First-principles data

formula, case, functional, remark, result
GaSb (F-43m) at a substitutional S doping level of 5.5×10²⁰ cm⁻³ (Sb-site dopant fraction x = 3.12%), "periodic dopant array, charge state q = 0, cell fixed to the undoped r2SCAN+rVV10 lattice, no SOC", TASK on r²SCAN geometries, not checked against measurements, free electrons per dopant 1
AlSb (F-43m) with Te on 6.25% of the Sb sites (1.1×10²¹ cm⁻³), "periodic array of neutral dopants, at the undoped r2SCAN+rVV10 lattice, no spin-orbit coupling", TASK on r²SCAN geometries, not checked against measurements, free electrons per dopant 1
In2O3 (Ia-3) with Ge on 1.56% of the In sites (4.8×10²⁰ cm⁻³), "periodic array of neutral dopants, site beside 6 O, at the undoped r2SCAN lattice, site symmetry -3, no spin-orbit coupling", LAK on r²SCAN geometries, "not checked against measurements; another form is close in energy, and other methods may prefer it", free electrons per dopant 1
CdTe (F-43m) at a substitutional Cl doping level of 9.0×10²⁰ cm⁻³ (Te-site dopant fraction x = 6.25%), "periodic dopant array, charge state q = 0, cell fixed to the undoped r2SCAN+rVV10 lattice, no SOC", HSE06 on r²SCAN geometries, not checked against measurements, free electrons per dopant 1; calculated intrinsic band gap of the host material 1.541 eV
"Ce-doped Zn2SnO4 (P4122), 6.25% Ce_Zn, 1.5×10²¹ cm⁻³", "dopants: neutral and periodic, site neighbors: 4 O, lattice: undoped r2SCAN, site symmetry: 2, SOC: off", TASK on r²SCAN geometries, not checked against measurements; one dopant per cell can't show mixed charge states, free electrons per dopant 1
α-Ga2O3 (R-3c) with Sn on 3.12% of the Ga sites (1.3×10²¹ cm⁻³), "periodic array of neutral dopants, at the undoped r2SCAN lattice, no spin-orbit coupling", TASK on r²SCAN geometries, not checked against measurements, free electrons per dopant 1